First-principles data

formula	case	theory	remark	result
the reaction Hf(CH3)2Cp2* → Hf(CH3)Cp2* + CH3* on Hf/N-terminated HfN(100)	-	RPBE//rev-vdW-DF2	-	saddle-point energy with respect to the gaseous reactant 1.33 eV
ZnO (zinc oxide)	molybdenum-for-zinc substitution (Mo_Zn), charge +3, spin 1/2, about Cs symmetry, nucleus: Zn with 4 O at 1.90 to 2.20 Å, 3.12 Å from the atom with the most spin, mean of 2 alike	DD-PBE0 on HSE06 geometries	-	CQ(⁶⁷Zn) 40.8 MHz; spin-up minus spin-down electron count in the atom's Voronoi cell 0.006 electrons
In-Ga-Zn oxide (amorphous, 1:1:2 metal atomic ratio)	O atom (neighbours Zn at 1.96 Å (which has 4 O), In at 2.03 Å (4 O), In at 2.07 Å (5 O)), pristine structure from quench run 8, 1 eV line broadening, absolute energy scale set by the measured peak of ZnO	r²SCAN with a full core hole	not checked against measurements; a learned potential made the glass	σ_peak (O K-edge absorption, 1st of 3 peaks) 0.79 Mb; maximum cross-section σ_max of O K-edge absorption peak 2 of 3 0.86 Mb; maximum cross-section of the 3rd of 3 peaks in the O K-edge absorption spectrum 0.37 Mb
the gas-phase insertion WH2Cp2 + GeH2 → WH(GeH3)Cp2	-	ωB97M-V//ωB97X-D3(BJ)	this method missed its lab check on transition metals' reaction enthalpies	ΔrH(298 K) -197.4 kJ mol⁻¹; reaction Gibbs free energy (T = 100 °C, p = 1 bar) -137.7 kJ mol⁻¹; reaction Gibbs free energy (T = 200 °C, p = 1 bar) -121.2 kJ mol⁻¹; reaction Gibbs free energy (T = 300 °C, p = 1 bar) -104.9 kJ mol⁻¹; reaction Gibbs free energy (T = 400 °C, p = 1 bar) -88.6 kJ mol⁻¹